Simulation summary

- In$_2$SiS (R3m), neutral indium on the silicon site (In$_{\mathrm{Si}}$), 28-atom host supercell, chemical potentials taken from the elemental phases: PET-MAD-S 1.6 (machine-learned potential) energy of formation 0.64 eV